Computed values

crystal; theory; remark; reaction energy with each species adsorbed separately [eV]
elementary step SiH₄* → SiH₃* + H* on the Si-terminated (011) surface of PtSi (axes b < a < c); RPBE//rev-vdW-DF2; not checked against measurements; -1.31